Compound	Space group	System	Method	Remark	Surface energy σ [J/m²]
intermetallic BaLa2Zn3(110)	P4/mmm	film thickness 10.7 Å	PBEsol	-	0.71
Sc5SiTe4	I4/m	(100) surface, 18.2 Å film	PBEsol	-	0.88
intermetallic NiCd3(111)	Pm-3m	film thickness 7.1 Å	r2SCAN	-	0.66
titanium molybdenum nitride (Ti3MoN2)	C2/m	(100) facet, film thickness 4.2 Å	HSE06	doubtful: it includes the strain energy of another functional's geometry	1.69
ordered CdS0.75Te0.25(010)	Cm	film thickness 8.5 Å	HSE06	-	0.25
magnesium indium arsenide (MgIn2As2)	P6_3/mmc	(0001) facet, film thickness 8.6 Å	PET-OMat-S (machine-learned potential)	-	0.54
VW3Cr4	P4/mmm	(110) surface, 10.5 Å film	BEEF-vdW	doubtful: it includes the strain energy of another functional's geometry	3.32
tantalum titanium carbide (TaTi2C3)	P-3m1	(10-10) facet, film thickness 10.7 Å	PBEsol	-	4.08
intermetallic Ni3AuBi8(0001)	R-3	film thickness 11.2 Å	PBEsol	doubtful: the cells may differ in a second way, such as a distortion that only some of them made, so their differences needn't come from the stated change	0.88
thallium bismuth selenide (Tl5BiSe4)	C2/m	(100) facet, film thickness 8.4 Å	SevenNet-0 (machine-learned potential)	-	0.02
TlAt(001)	Fm-3m	film thickness 3.5 Å	LDA	doubtful: it includes the strain energy of another functional's geometry	0.19
Rb2PdBr4Cl2	I4/mmm	(101) surface, 11.8 Å film	sX-LDA	doubtful: it includes the strain energy of another functional's geometry	0.11
ordered Mg0.5Cd0.5Te(110)	Pmc2_1	film thickness 4.0 Å	BLYP+D3(BJ)	doubtful: it includes the strain energy of another functional's geometry	0.48
francium arsenide (Fr3As)	P6_3/mmc	(0001) facet, film thickness 5.7 Å	r2SCAN	-	0.15
ordered Cd0.8Zn0.2Se0.4Te0.6(010)	Imm2	film thickness 8.8 Å	Stillinger-Weber (force field)	-	0.67
intermetallic PtAuAg2(010)	C2/m	film thickness 5.6 Å	r2SCAN	-	1.30
Li2O	Pnma	(010) surface, 9.3 Å film	r2SCAN+rVV10	doubtful: it includes the strain energy of another functional's geometry	1.09
intermetallic Zr5Ga3(101)	I4/mcm	film thickness 7.2 Å	PET-OMAD-S (machine-learned potential)	-	1.71
KScO2	P63/mmc	(11-20) surface, 8.0 Å film	r2SCAN+D3(BJ)	-	1.36
MgCdSSe	Pmn21	(100) surface, 10.4 Å film	r2SCAN	-	0.45
intermetallic Sc5PdNi4(110)	P4/mmm	film thickness 8.9 Å	BEEF-vdW	doubtful: it includes the strain energy of another functional's geometry	1.30
sodium strontium arsenide (NaSrAs)	F-43m	(110) facet, film thickness 10.1 Å	revTPSS	doubtful: it includes the strain energy of another functional's geometry	0.54
intermetallic Sc2NiIn(110)	P4/mmm	film thickness 11.2 Å	r2SCAN	-	1.22
NbGe	P213	(001) surface, 12.7 Å film	r2SCAN	-	1.78